* SiO2(101) (α-cristobalite, 4.9 single silanols/nm²), band of the skeletal bend at CH bonded to two C and Hf (mixed with the bend of CH bonded to two C and Hf; skeletal bend at Hf bonded to six C and two O; the highest in wavenumber of 3 such; one mode per cell) at the reacting site after the step O-H* + Hf(MeCp)2Me(OMe) → O-Hf(MeCp)Me(OMe)* + MeCpH, lateral cell size 1.6 nm²: PBEsol (remark: not checked against measurements; the product may have lower forms) IR intensity per cell with the field normal to the surface 3.3 km/mol